Simulation summary

When amorphous SiO2-SrO (30 mol% SrO, balance SiO2) is calculated with a learned potential, the mass density is 2.983 g/cm³, the number density of atoms is 66.31 atoms/nm³ and the mean cation co-ordination number is 4.81.

We ran r2SCAN+rVV10 on amorphous Ge36Ag21Sb12Te31 (remark: a learned potential made the glass) and found that its mass density is 6.341 g/cm³, its Young's modulus E is 39.2 GPa, its mean coordination number (MCN) is 4.22, its mean bond length is 2.748 angstrom and its ΔE_form is 0.0934 eV per atom.

We ran r²SCAN on amorphous Fe67Ta19Ni14 (remark: a learned potential made the glass) and found that its mass density is 10.32 g/cm³, its mean coordination number (MCN) is 12.6, its mean bond length is 2.643 angstrom and its ΔE_form is 0.0902 eV per atom.

When amorphous Al2O3-doped SnO2 (23.5 mol% Al2O3) is calculated with r2SCAN+rVV10 (remark: a learned potential made the glass), the mass density is 5.621 g/cm³, the Young's modulus E is 149 GPa, the mean number of nearest neighbours around a cation is 5.45, the mean bond length is 1.988 angstrom and the ΔE_form is -2.23 eV per atom.